1. splitting of Al(CH2CHCH2)Cl2* into AlCl2* and CH2CHCH2* on the Ni2Al3(10-11) surface with aluminum as the outermost layer: rev-vdW-DF2 Al-C distance in the transition state (breaking bond) 2.89 Å, magnitude of the transition state's imaginary frequency (rigid slab) 56 cm-1, zero-point correction to the forward barrier -0.01 eV
2. tmm adsorbed on Al-terminated NiAl(100), tmm: trimethylenemethane: r2SCAN+rVV10//rev-vdW-DF2 (remark: the same calculation in rev-vdW-DF2 missed its lab check) formation energy (against CH4(g) and H2(g)) 2.00 eV
3. α-cristobalite SiO2(101) with 4.9 single silanols per nm², band of the O-H stretch of weakly hydrogen-bonded OH bonded to Si (the lower in wavenumber of 2 such; 2 modes per cell) at the reacting site before the step O-H* + HfCp2Me2 → O-Hf(C5H5)2Me* + CH4, 1.6 nm² cell: GGA-PBEsol (remark: such values missed their lab check in r2SCAN+rVV10) harmonic wavenumber (intensity-weighted mean) 3492 cm-1
4. Ru2Al3 (I4/mmm), F at a vacancy of Ru near Ru on Al's site, replacing one 2a Al atom: PBEsol + defect scattering theory (remark: not checked against measurements) residual resistivity in the dilute limit (averaged over directions) 88.4 μΩ cm per at.%
5. MgO (Fm-3m), O self-interstitial (O_i), net magnetization 0 μB (q = 0), 1 μB (q = -1): DD-r2SCAN (remark: one charge is never the lowest (negative U)) transition level above valence band (0/-1) 6.22 eV, transition level below conduction band (0/-1) 2.40 eV
6. Au adatom on free-standing monolayer BiOCl: rev-vdW-DF2 most stable charge with Fermi level in mid gap 1 e
7. monoclinic ZrO2 (P21/c), Nb-on-Zr substitution (NbZr), net magnetization 0 μB (q = +1), 1 μB (q = 0): r2SCAN + one-dimensional multiphonon theory with HSE06 coupling (remark: from an extrapolated curve; near or past the s-wave limit, so it only shows fast capture; such values missed their lab check badly, and real capture can be far faster) direct multiphonon capture cross-section at 300 K (electron capture at charge +1) 2e-13 cm²
8. the gas-phase dissociative electron attachment e⁻ + MgCl(NEtMe) → MgCl + NEtMe⁻: PBE0-D3(BJ)//ωB97X-D3(BJ) (remark: not checked against measurements) thermochemical threshold energy at 0 K 2.23 eV